Simulation summary

formula; symmetry; method; result
Na3MnFe2O6; P-1; r2SCAN+U; calculated band gap 1.4 eV
Cs4RhO4; I4/m; DFT (r2SCAN); formation energy per atom -1.3 eV atom⁻¹
RbMn2AsO; I4mm; DFT (r2SCAN); formation energy per atom -1.0 eV atom⁻¹
Dy2CdS4; Fd-3m; r2SCAN+rVV10; average volume per atom 25 A^3/atom
LiCrTcO4; Cmc2_1; r2SCAN+U; formation energy per atom -2.1 eV atom⁻¹
Ta2Os2Ga; R-3m; DFT (r2SCAN); total magnetic moment per atom 0.0 μ_B/atom
Fe3Rh4Sb5; P-43m; DFT (r2SCAN); "maximum local moment m_max 3.44 μB; μ_0M 0.59 T; absolute value of the spin polarization at E_F 28 %; energy change from FM to the most stable non-FM ordering 101.9 meV per magnetic atom"
W2CoB2; Immm; DFT (r2SCAN); "density 14.65 g/cm3; energy relative to the most stable decomposition products -17 meV per atom; cohesive energy 7.03 eV atom⁻¹; total DOS at the Fermi energy 0.47 per eV per atom"